ωB97M-V/SMD//B3LYP-D4 with 12 explicit outer waters run on [Hf(OH)4(H2O)2](aq) + C3H7NO2 ⇌ [Hf(C3H6NO2)(OH)3(H2O)](aq) + 2 H2O, ligand, in any protonation state: β-alaninate (remark: not checked against measurements, and ωB97M-V/SMD's mean absolute error on binding constants is 1.8 log units) finished: log K at 25 °C = 1.8, ΔG° of reaction at 25 °C = -10.3 kJ/mol
RPBE + transition-state theory with r2SCAN vibrations run on the Al adatom on Al-terminated θ-CuAl2(211), ideal cut, lowest-energy termination (remark: the same calculation in r2SCAN missed its lab check on pure metals' adatoms; this ideal face wouldn't be stable in equilibrium) finished: log10 D_defect (cm²/s) at 300 °C, ⊥ [-111] = -7.2, log10 [δ_sD_s (cm³/s)] across [-111], 100 °C, stoichiometric compound = -21.4, log10 [δ_sD_s (cm³/s)] across [-111], 300 °C, stoichiometric compound = -16.8, log10 [δ_sD_s (cm³/s)] across [-111], 400 °C, stoichiometric compound = -15.6
r2SCAN+rVV10 run on non-crystalline HfO2 with 6.7 surface OH groups per square nanometer, reaction OH* + MeSH → SMe* + H2O (MeSH = methanethiol), 1.19 nm² cell (remark: an unconfirmed saddle; one patch of a glass that a learned potential made; the saddle may be that of another motion) finished: Bader partial charge on the reacting O atom in the transition-state structure = -1.23 e, Bader partial charge on the reacting S atom in the transition-state structure = -0.56 e, Bader partial charge on the reacting H atom in the transition-state structure = 0.53 e
optB88-vdW//rev-vdW-DF2 run on MeCpH adsorbed on Sc/Si-terminated ScSi(010) (axes c < a < b), MeCpH: 1-methylcyclopentadiene (remark: the same calculation in rev-vdW-DF2 missed its lab check) finished: chemisorption or physisorption energy (negative if bound) = -1.56 eV, formation energy relative to CH4(g) and H2(g) = 4.88 eV